Crystal  Space group  Case  Functional  Remark  D(E) averaged from about 0.2 eV below to about 0.2 eV above E_F [states/eV per atom]
ordered In0.5Al0.5As0.5Sb0.5  No. 160  on the lattice of InGaAsSb  PBE  doubtful  0.041